Calculated properties

Q: What does r2SCAN+rVV10//rev-vdW-DF2 give for N2H4* → NH2NH* + H*, Ru(0001), 1.9 chd nm⁻² precoverage (1.59 nm² cell, chd: 1,3-cyclohexadiene) (remark: the same calculation in rev-vdW-DF2 missed its lab check on clean surfaces' barriers; the clean surface's cell may differ in width)?
A: The transition-state destabilization relative to the clean surface, both energies referenced to the gas (positive = less stable) is 0.55 eV.

Q: What does r2SCAN give for the nearest metal to an H on metal at interstitial H (charge -1) in amorphous In-Ga mixed oxide with a molar In-to-Ga ratio of 1:2 (remark: such values missed their lab check; a learned potential made the glass; some sites include a lasting rearrangement of the glass; most sites probably have a lower form)?
A: The mean abs(C_Q) of ⁷¹Ga for 22 sites with Ga as that atom is 20.5 MHz, the ⁷¹Ga nuclear quadrupole coupling constant C_Q (smallest absolute value, 22 sites with Ga in that position) is 10.1 MHz, the highest gallium-71 quadrupolar coupling magnitude C_Q across 22 sites where the atom is gallium is 35.4 MHz, the SD (1σ) of absolute ⁷¹Ga C_Q values (22 Ga sites) is 8.0 MHz, the mean magnitude of the ⁷¹Ga quadrupole coupling constant C_Q over the 8 sites bonded to 3 O and 1 H is 24.9 MHz and the mean magnitude of the ⁷¹Ga quadrupole coupling constant C_Q over the 12 sites bonded to 4 O and 1 H is 16.0 MHz.

Task: estimate the r2SCAN+rVV10//rev-vdW-DF2 result for MoF5* dissociation to MoF4* + F* on the (110) face of Si-terminated Mo3Si carrying 3.0 N(CH3)2 per nm² (lateral cell area: 1.35 nm²) (remark: the same calculation in rev-vdW-DF2 missed its lab check on clean surfaces' barriers; the layer rearranges into a higher form than its reference, and a lower one may exist).
Answer: activation energy (Ea) relative to the adsorbed reactant state 0.48 eV, saddle-point energy with respect to the gaseous reactant -2.45 eV and transition-state destabilization relative to the clean surface, both energies referenced to the gas (positive = less stable) 0.45 eV

Q: What does r2SCAN+rVV10 give for free-standing wz-AlN(10-10) (bulk space group P6_3mc, thickness of 6 cation layers) (1 In_Al in a bare 3×2 cell of 92 Å², dopants in the innermost layers) (remark: not checked against measurements)?
A: The average effective coordination number (ECN) of indium atoms is 4.0, the mean In–ligand bond length is 2.096 angstrom, the average q_Bader(In) is 1.54 e and the bond-vector change averaged over bonds far from the dopants is 0.01 angstrom.